Computed values

Task: estimate the r²SCAN result for AlCdBa (I4/mmm, tetragonal).
Answer: E_f -0.24 eV/atom

Q: What does SG4 give for Sc2GeSi2 (P4/mbm, tetragonal)?
A: The E_f is -0.72 eV/atom.

Task: estimate the r2SCAN+SOC result for Nb3TaCN (Cm, monoclinic) (remark: doubtful: it includes the strain energy of another functional's geometry).
Answer: E_f -0.70 eV/atom

Task: estimate the PET-OMAD-S (machine-learned potential) result for Zn3CdSe2Te2 (Cm, monoclinic).
Answer: E_f -0.50 eV/atom

Task: estimate the r2SCAN+D3(BJ) result for Au2BaBAs (I4mm, tetragonal).
Answer: E_f -0.29 eV/atom

Q: What does optB86b-vdW give for AlBiSe3 (R3m, rhombohedral)?
A: The E_f is -0.57 eV/atom.

Task: estimate the r²SCAN result for Mg5S3Se2 (I-4m2).
Answer: E_f -1.58 eV/atom

Task: estimate the SevenNet-l3i5 (machine-learned potential) result for Na2SnZrSe4 (P2/m).
Answer: E_f -1.06 eV/atom

Task: estimate the GGA-PBEsol result for ZrLuGe (P4/nmm, tetragonal).
Answer: E_f -0.74 eV/atom

Task: estimate the GGA-PBEsol result for ZnIr3Sc2 (P-3m1, trigonal).
Answer: E_f -0.73 eV/atom

Q: What does GGA-PBEsol give for AuLu3O6 (P-1, triclinic)?
A: The E_f is -2.78 eV/atom.

Task: estimate the PET-OMat-S (machine-learned potential) result for TaNbZr2N4 (Pmm2, orthorhombic).
Answer: E_f -1.40 eV/atom

Task: estimate the r2SCAN+SOC result for GaIn3N2SbAs (Cm, monoclinic).
Answer: E_f -0.06 eV/atom

Q: What does r2SCAN+rVV10 give for AuIrTa (Imm2, orthorhombic) (remark: doubtful: it includes the strain energy of another functional's geometry)?
A: The E_f is -0.38 eV/atom.

Task: estimate the WC result for GaPtHfLi (F-43m, cubic).
Answer: E_f -0.82 eV/atom

Task: estimate the GGA-PBEsol result for Bi2HfBaO8 (C2/m, monoclinic).
Answer: E_f -1.75 eV/atom